DFT results

Task: estimate the ωB97M-V/SMD//B3LYP-D4 result for the intermediate in the aqueous oxidation of the Ge-H bond of Ge(SiH3)2(OH)-H (a cluster model of SiGe) by HO2⁻ (3 further explicit waters, etchant at 1 mol/L, multistep oxidation; at this point: adduct).
Answer: Wiberg bond order between the central Ge and the leaving H 0.92, partial charge on the central Ge from IAO population analysis 0.50 e and intrinsic atomic orbital (IAO) charge of the departing hydrogen -0.11 e

Q: What does optB88-vdW//r2SCAN+rVV10 give for the reaction Ru(tmm)(CO)3 → Ru(tmm)(CO)2* + CO* (Ru(tmm)(CO)3 = tricarbonyl(trimethylenemethane)ruthenium) at a full inhibitor layer of acetic acid (bound by AcOH → C2H3O* + O* + ½ H2; 3.9 per nm²) on bare molybdenum(110) (1.54 nm² cell) (remark: not checked against measurements)?
A: The reaction energy from the separated reactants to the adsorbed products is -0.62 eV.

Task: estimate the transition-state theory on RPBE//r2SCAN+rVV10 result for the etch step *GaF3 + HF(g) → *GaF3-F + H (on 1 O) (HF splitting its H-F bond) on fluorinated β-Ga2O3(010), with 2.9 terminal F and 8.7 bridging F per nm² (1.37 nm² cell) (remark: not checked against measurements; the surface is metastable, as it has a lower form).
Answer: base-10 logarithm of the reaction rate in s⁻¹ per unoccupied site, starting from the gaseous reactant at 1 Torr and 600 °C 0.2, log10 k (k in s⁻¹, reaction from the adsorbed state, 25 °C) -4.7, log10 k (k in s⁻¹, reaction from the adsorbed state, 250 °C) 3.0 and log10 k (k in s⁻¹, reaction from the adsorbed state, 600 °C) 7.1

Task: estimate the one-shot HSE06 on r2SCAN+rVV10 orbitals and geometries result for an unsupported w-ZnO(11-20) film (P6_3mc, 10 cation layers) (with 1 × (3 O replaced by 2 N) on each face per 29 Å² cell) (remark: not checked against measurements; the k-mesh can miss a band edge).
Answer: average bulk-based EA of the two surfaces 3.93 eV

Q: What does r2SCAN+rVV10//rev-vdW-DF2 give for the reaction Ir(acac)3(g) + 69/2 H2O2(g) → Ir(s) + 15 CO2(g) + 45 H2O(g) (acac: acetylacetonate) (remark: this method missed its lab check, putting depositions too far uphill)?
A: The ΔEel for the reaction is -109.70 eV, the ΔG_rxn (200 °C, each gas at 1 bar) is -126.66 eV, the ΔG_rxn (300 °C, each gas at 1 bar) is -129.99 eV and the ΔG_rxn (400 °C, each gas at 1 bar) is -133.24 eV.

Q: What does RPBE//rev-vdW-DF2 give for conversion of surface-bound cyclo[C(C)CHCHCHCH] to cyclo[C(C)CCHCHCH] by O adatoms, with OH* as co-product, on Ru(0001)?
A: The reaction barrier referenced to the separately adsorbed reactants is 1.89 eV.

Task: estimate the ωB97M-V//ωB97X-D3(BJ) result for the gas-phase dissociative ionization e⁻ + Sb(SH)3 → Sb(SH)2⁺ + SH + 2 e⁻ (remark: not checked against measurements).
Answer: thermochemical threshold at 0 K 9.84 eV

Task: estimate the ωB97M-V//r2SCAN+rVV10 result for the etch step (*O)SiF3 + HCl(g) → *OH + SiClF3(g) (HCl breaking the last Si-O back bond; once the site has reacted with 2 HF) on amorphous SiO2 slab with an areal density of 4.1 OH per nm² (at a site where one Si atom starts bonded to F at 1.57, F at 1.57, F at 1.57, O at 1.59 Å, 1.45 nm² cell) (remark: r2SCAN+rVV10 missed its lab check on barriers; one patch of a glass that a learned potential made; one site of one small amorphous model; the surface is metastable, as it has a lower form).
Answer: intrinsic barrier from the adsorbed state 1.48 eV, saddle-point energy relative to the separated reactants 0.99 eV and activation energy of the reverse reaction, measured from the adsorbed products 0.67 eV

Task: estimate the RPBE//rev-vdW-DF2 result for the reaction CH2C(O)CHC(CH2)O* → CH2C(O)CHC(CH)O* + H* on Co(0001).
Answer: forward barrier Ea,fwd, referenced to the adsorbed reactant 0.91 eV

Q: What does a collision-limit estimate on ωB97M(2)//PBE0-D3(BJ) give for the gas-phase reaction Zr(MeCp)(OMe)3 → Zr(MeCp)(OMe)2 + OMe (remark: not checked against measurements)?
A: The log10 of the upper limit to the high-pressure-limit rate constant (s⁻¹) at 200 °C is -29.6, the log10 of the upper limit to the high-pressure-limit rate constant (s⁻¹) at 300 °C is -21.0 and the log10 of the upper limit to the high-pressure-limit rate constant (s⁻¹) at 400 °C is -15.0.

Q: What does rev-vdW-DF2 give for the reaction 1/2 Co2(CO)8(g) + 2 SiH3CH3(g) → CoSi2(s) + 4 CO(g) + 2 H2(g) + 2 CH4(g) (remark: this method missed its lab check, putting depositions too far uphill)?
A: The ΔEel for the reaction is 0.94 eV, the ΔG_rxn (200 °C, each gas at 1 bar) is -2.54 eV, the ΔG_rxn (300 °C, each gas at 1 bar) is -3.22 eV and the ΔG_rxn (400 °C, each gas at 1 bar) is -3.90 eV.

Q: What does harmonic transition-state theory on rev-vdW-DF2 give for the bond scission of adsorbed CCHCHCCCHO that gives CCHCHCCCO* and H* on rhodium (211) (remark: this method missed its lab check on barriers)?
A: The log10 of the rate constant of the forward reaction in s⁻¹ at 200 °C is 7.4, the log10 of the rate constant of the forward reaction in s⁻¹ at 300 °C is 8.4, the log10 of the rate constant of the forward reaction in s⁻¹ at 400 °C is 9.1 and the log10 of the reverse rate coefficient in s⁻¹ per surface site at 300 °C, for unit coverages of the reacting species is 7.4.

Task: estimate the ωB97M(2)//PBE0-D3(BJ) result for the gas-phase reaction Cu(hfac)(NMe3) → Cu(hfac) + NMe3 (hfac: hexafluoroacetylacetonato) (remark: this method missed its lab check).
Answer: reaction enthalpy for bond cleavage at 298 K 161.5 kJ mol⁻¹

Task: estimate the HSE06 on r2SCAN geometries result for an In atom (bonded to 5 O; 3.88 Å from the defect) at interstitial H (charge -1; as H on metal; nearest metals Zn at 1.7 Å, Zn at 1.8 Å, In at 2.2 Å, Zn at 3.3 Å and Zn at 3.3 Å) in a-InZnO (In:Zn = 1:1) (remark: such values missed their lab check, which had only other elements; a learned potential made the glass; usually not the lowest form at this charge; includes a lasting rearrangement of the glass; the sign means little, as η is near 1).
Answer: C_Q (e²qQ/h) of ¹¹⁵In -109 MHz

Task: estimate the r2SCAN+rVV10 result for the etch step (*Si)(*SiH)SiF2 + HCl(g) → (*SiH)SiClF2 + *SiH (HCl breaking the Si-Si back bond; once the site has reacted with 1 HF) on Si(110) surface with each topmost Si atom bonded to one H atom (1.25 nm² cell) (remark: not checked against measurements).
Answer: pre-reaction adsorption energy (negative = favorable) -0.24 eV and product energy relative to the separated reactants -1.49 eV

Q: What does PBE0-D3(BJ) give for the gas-phase reaction Rh(dmap)3 + H2 → RhH(dmap)2 + Hdmap (dmap: 1-dimethylamino-2-propoxo) (remark: not checked against measurements; oxidative addition wasn't searched)?
A: The enthalpy of activation at 298 K (one step, relative to separated reactants) is 59.1 kJ mol⁻¹ and the activation entropy at 298 K and 1 bar for a single step, relative to separated reactants is -95 J/(mol K).